DFT results

Ti$_6$CBi$_2$ (101) in I4/mmm, 4.8 Å thick layer by hybrid DFT (HSE06) (remark: doubtful) => calculated E$_{gap}$ 0.4 eV
AlGa$_2$BiN$_4$ in Ama2 by DFT (PBEsol) => calculated E$_{gap}$ 0.3 eV